Computed values

* MnFePdNi5 [P4/mmm, #123], -1.5% (001) biaxial strain: PET-OMat-S (machine-learned potential) energy relative to the unstrained cell 3.398 meV/atom, mean in-plane stress, positive in tension -3.172 GPa
* Al2NP [P3m1, #156], -0.5% (0001) biaxial strain: SevenNet-l3i5 (machine-learned potential) lowest optical phonon at the zone centre (negative if imaginary) 142.5 cm⁻¹
* VNiGe2Si2 [F222]: GGA-PBE volume 14 Å³/atom
* cubic SrZrO3 [Pm-3m, #221], +2% (111) biaxial strain: MACE-MPA-0 (machine-learned potential) energy relative to the unstrained cell 9.633 meV/atom, mean in-plane stress, positive in tension 5.150 GPa